First-principles data

## In<sub>2</sub>Te in P-3m1, no. 164
r²SCAN+rVV10 results
elastic shear modulus: 18 GPa
Young's modulus: 45 GPa

## OsGaAl in P3112
HSEsol results
cell volume per atom: 13.6 A^3/atom

## Sr<sub>4</sub>Ge<sub>3</sub>O<sub>10</sub> in I4/mmm, no. 139
DD-RSH-CAM with spin-orbit coupling results
calculated E<sub>gap</sub>: 4.22 eV

## V2MoO8 in Cmm2, no spin
r²SCAN+rVV10 results
formation energy per atom: -2.23 eV atom⁻¹

## MgIn3Sb3Te in R3m, (02-21) surface
r²SCAN+rVV10 results
remark: may be polar
surface energy: 0.59 J/m²

## Be<sub>2</sub>Al<sub>2</sub>O<sub>5</sub> in C222<sub>1</sub>, no. 20
DFT-HSE06 results
calculated smallest direct gap: 8.11 eV

## Ag<sub>5</sub>Au<sub>5</sub>Ga<sub>2</sub>Al<sub>33</sub>N<sub>35</sub> in P3m1, no. 156, wavelength: 555, thickness: 200
DFT-r2SCAN results
lowest of the three principal plasma energies: 0.00 eV
median-to-maximum ratio of the plasma frequencies along the three principal axes: 1
reflectivity at 555 nm: 4 %
plasmonic figure of merit −ε′/ε″ at 555 nm: 0.00
lightness L*: 30
red–green coordinate a*: 26

## IrAlSi in Aea2, no. 41, temperature: 300, carriers: holes, doping: 19
AMSET in r²SCAN with spin-orbit coupling results
AMSET hole drift mobility at T = 300 K: 1399 cm²/(V s)
p-type Seebeck coefficient S (10¹⁹ cm⁻³, 300 K, AMSET): 84 μV K⁻¹
AMSET power factor S²σ at optimal hole doping at 300 K: 10.9 μW/(cm K²)

## RbCuGeSe<sub>3</sub> in P4cc, no. 103, temperature: 300
Boltzmann equation in PET-MAD, on a structure that the potential relaxed and DFT didn't results
proportion of lattice thermal conductivity due to interband phonon tunnelling at 300 K (Boltzmann transport, machine-learned interatomic potential): 40.26 %
MLIP-BTE ratio of four-phonon to total scattering for heat-conducting modes at T = 300 K: 12.8 %
MFP below which phonons contribute 50% of κ<sub>lat</sub> at 300 K (ML potential, BTE): 5.8 nm
κ<sub>L</sub> along a at 300 K (MLIP, BTE): 0.37 W/(m K)
lattice thermal conductivity along the b axis at 300 K from the Boltzmann transport equation with a machine-learning potential: 0.37 W/(m K)
c-axis lattice thermal conductivity at 300 K from the Boltzmann transport equation with a machine-learned potential: 0.82 W/(m K)

## Zr<sub>2</sub>TiN<sub>4</sub> in P2<sub>1</sub>/c, no. 14
DFT-r2SCAN results
mass density: 5.75 g/cc
cohesive energy: 6.76 eV atom⁻¹

## Sc<sub>2</sub>O<sub>2</sub>Te in P2<sub>1</sub>/m, no. 11
DFT-r2SCAN results
elastic shear modulus: 39 GPa
Young's modulus: 104 GPa

## CdZrSnS4 in Imma
r²SCAN+rVV10 results
cell volume per atom: 23.9 A^3/atom

## CuAu-type CuGaS<sub>2</sub>, bands: hse06, direction: fastest, kelvin: 300, field: 100, length: 50, height: 0.83
ensemble Monte Carlo (on r²SCAN's valleys corrected by HSE06, with an input set by hand) results
remark: with an input chosen by hand
peak electron drift velocity: 1.72 10⁷ cm/s
field E at which electron v<sub>d</sub> reaches 90% of v<sub>max</sub>: 29 kV/cm
threshold field E<sub>th</sub> for peak electron velocity: 41 kV/cm
drop in electron drift velocity from its peak to its value at twice the peak field: 23 %
electron drift velocity at 100 kV/cm: 1.21 10⁷ cm/s
average electron energy at 100 kV/cm: 0.783 eV

## Mg<sub>3</sub>P<sub>2</sub> in Ia-3, no. 206, temperature: 300
Boltzmann equation in PET-MAD, on a structure that the potential relaxed and DFT didn't results
average phonon linewidth-to-frequency ratio at 300 K from the Boltzmann transport equation with a machine-learned interatomic potential: 1.05 %
proportion of lattice thermal conductivity due to interband phonon tunnelling at 300 K (Boltzmann transport, machine-learned interatomic potential): 10.33 %
MLIP-BTE ratio of four-phonon to total scattering for heat-conducting modes at T = 300 K: 3.3 %
MFP below which phonons contribute 50% of κ<sub>lat</sub> at 300 K (ML potential, BTE): 61.9 nm

## Sr<sub>3</sub>Pd<sub>2</sub>S in Cmmm, no. 65
DFT-r2SCAN results
cell volume per atom: 27.9 A^3/atom

## RbK3O in Pmma, No. 51
DFT-PBEsol results
formation energy per atom: -0.63 eV atom⁻¹

## (NO<sub>2</sub>)B<sub>2</sub>F<sub>7</sub> in C2/c, no. 15
r²SCAN+rVV10 results
formation energy per atom: -2.26 eV atom⁻¹

## AlWOF<sub>5</sub> in I4/m, no. 87, temperature: 300
r²SCAN+U results
Γ<sub>4ph</sub>/Γ<sub>total</sub> of heat-carrying phonons at 300 K (r2SCAN+U, BTE): 9.8 %
Λ<sub>50</sub> (r2SCAN+U phonon BTE, 300 K): 14.3 nm

## CsZnInAs<sub>2</sub> in Pnma, no. 62
HSE06+D3 results
net magnetic moment μ: 0.00 μ_B/atom

## BaW<sub>6</sub>Te<sub>6</sub> in P-6, no. 174, (10-10) facet
r²SCAN+rVV10 results
surface energy: 0.36 J/m²

## NaCaGa<sub>4</sub>P<sub>4</sub> in P-3m1, no. 164
DFT-PBEsol results
bulk modulus B: 58 GPa

## SrCa2 in Immm
DFT-r2SCAN results
degree of current spin polarization (negative when minority-spin dominated): 0.00 %
minimum plasma frequency over all directions: 3.56 eV
ω<sub>p</sub> (maximum over directions): 3.87 eV
resistivity–MFP product: 17.4 10⁻¹⁶ Ω m²
best-axis resistivity scaling figure of merit ρ<sub>0</sub> × λ: 16.0 10⁻¹⁶ Ω m²
(ρλ)_max (worst axis): 18.5 10⁻¹⁶ Ω m²

## HfTiO<sub>4</sub> in C2/c, no. 15
MPB, on r²SCAN with the gap of HSE06 results
shortest wavelength with anomalous dispersion in a waveguide: 567 nm

## Ti5ZnB3N2 in Cmcm, No. 63
DFT-PBEsol results
elastic shear modulus: 164 GPa
Young's modulus: 393 GPa